Simulation summary

formula; case; functional; remark; stable defect charge from VBM to CBM of amorphous InGaZnO₄ [e]
O vacancy in the vicinity of the a-InGaZnO₄/a-HfO₂ interface; interface 2, depth 0.7 Å into a-HfO₂, CN(Hf) = 2, CN(Zn) = 1; HISS; "one site in one model; shallow levels aren't counted; a lower structure may be missing"; 2
germanium on the gallium site with added hydrogen near the interface of a-SiO₂ on a-InGaZnO₄; 2.5 Å from interface 1 on the amorphous InGaZnO₄ side; HISS; "one site in one model; shallow levels aren't counted"; 2